DFT results

With r2SCAN meta-GGA, we obtain for Cu 2p in CsCl-type PdCu (reference: copper, in space group 225) a binding energy from the Fermi level of 931.59 eV, a binding energy shift of -1.11 eV, an initial state part of the shift of -1.11 eV and a screening part of the shift of 0.01 eV.
With r2SCAN meta-GGA, we obtain for P 2p in tetragonal BaNi2P4 (reference: CoP, in space group 62) a binding energy from the Fermi level of 128.91 eV, a binding energy shift of -0.59 eV, an initial state part of the shift of -0.69 eV and a screening part of the shift of 0.10 eV.
Calculations on the Mo 3d5/2 core level of Mo2C in P-31m with HSE06 hybrid DFT yield a binding energy from the Fermi level of 227.13 eV.
With r2SCAN meta-GGA, we obtain for the Li 1s core level of Li2Ta3N5 in C2/m (reference: lithium, in space group 229) a binding energy from the Fermi level of 54.87 eV, a binding energy shift of 0.17 eV, an initial state part of the shift of -1.18 eV and a screening part of the shift of 1.34 eV.
Calculations on Ru 3d in orthorhombic SrRuO3 (monostrontium ruthenate) in Pnma (reference: ruthenium, in space group 194) with r2SCAN meta-GGA yield a binding energy from the Fermi level of 280.96 eV, a binding energy shift of 0.96 eV, an initial state part of the shift of 1.38 eV and a screening part of the shift of -0.42 eV.
Calculations on the O 1s core level of Ca2Ir2O7 in Fd-3m (reference: IrO2, in space group 136) with r2SCAN meta-GGA yield a binding energy from the Fermi level of 528.33 eV, a binding energy shift of -1.67 eV, an initial state part of the shift of -1.76 eV and a screening part of the shift of 0.09 eV.
With r2SCAN meta-GGA, we obtain for Hf 4f in hexagonal hafnium copper silicide Hf3Cu4Si2 in P-62m (reference: hafnium, in space group 194) a binding energy from the Fermi level of 14.48 eV, a binding energy shift of 0.28 eV, an initial state part of the shift of 0.20 eV and a screening part of the shift of 0.08 eV.
With HSE06 hybrid DFT, we obtain for Sc 2p3/2 in hexagonal ScAgAl intermetallic in P-6m2 a binding energy from the Fermi level of 398.02 eV.
With r2SCAN meta-GGA, we obtain for Al 2p in chromium aluminium carbide MAX phase in P6_3/mmc (reference: aluminium, in space group 225) a binding energy from the Fermi level of 72.24 eV, a binding energy shift of -0.46 eV, an initial state part of the shift of -0.75 eV and a screening part of the shift of 0.29 eV.
Calculations on the Ta 4f core level of AlTa3N4 in Pm-3m (reference: tantalum, in space group 229) with r2SCAN meta-GGA yield a binding energy from the Fermi level of 23.81 eV, a binding energy shift of 2.21 eV, an initial state part of the shift of 2.42 eV and a screening part of the shift of -0.21 eV.
With r2SCAN meta-GGA, we obtain for the Ti 2p core level of Ti6Ir7Ga16 in Fm-3m (reference: titanium, in space group 194) a binding energy from the Fermi level of 453.99 eV, a binding energy shift of 0.19 eV, an initial state part of the shift of 0.30 eV and a screening part of the shift of -0.11 eV.
Calculations on N 1s in WC-type niobium mononitride (reference: TiN, in space group 225) with r2SCAN meta-GGA yield a binding energy from the Fermi level of 397.24 eV, a binding energy shift of 0.07 eV, an initial state part of the shift of -0.10 eV and a screening part of the shift of 0.16 eV.